Calculated properties

PET-OMat, on slabs that it relaxed and DFT didn't run on CaF₅Rh (C2/c) finished: area-weighted surface energy ⟨γ⟩ from the Wulff construction (MLIP-relaxed slabs, no DFT relaxation) = 0.48 J/m^2, A_hkl/A_total of the dominant {hkl} form in the Wulff construction (MLIP-only slab relaxation) = 67 %, flatness of the equilibrium crystal shape from slabs relaxed only with a machine-learned interatomic potential = 1.63, equilibrium morphology elongation from slabs optimized solely with a machine-learned force field = 1.03, sphericity Ψ of the Wulff construction from MLIP-relaxed slabs without DFT relaxation = 0.81
HSE (33% exact exchange) defect energies in mass action run on GaSb with Be impurities at 10^19.62 cm⁻³, grown at 400 °C under conditions corresponding to 0.45 on a scale from anion-poor (0) to anion-rich (1) finished: log₁₀(p/cm⁻³) = 19.62, supersaturation (μ − μ_sat) = 0.152 eV
VASP (PBEsol with hybrid band edges) run on 4H polytype of SiC containing 10^19.1 Al dopant atoms/cm³ after growth at 1900 °C with anion share 0.8 finished: log₁₀(p/cm⁻³) = 16.72, acceptor level above the valence band maximum = 0.354 eV, log10 of the compensating charge density in cm⁻³ = 15.74, log₁₀(solubility/cm⁻³) = 19.93, supersaturation (μ − μ_sat) = -0.615 eV
HSE06+D3 run on ZnGaAsI (P63/mmc) finished: calculated electronic band gap = 1.4 eV
DFT-r2SCAN run on Cu₃InScZn (R3m) finished: atomic volume = 15 Å^3/atom
r²SCAN+rVV10 run on CsPdSi (P4/nmm) finished: E_f = -0.3 eV atom⁻¹
an independent-particle absorption spectrum (r²SCAN+rVV10, shifted to HSE06's gap) run on Be₂PoTe (P3m1), gap: HSE06, wavelength: 589, thickness: 500 finished: Abbe number (νd) = 12.0
DFT-r2SCAN run on CaP₂Rh₂ (I4/mmm) finished: magnetization M = 0.0 Bohr magnetons per atom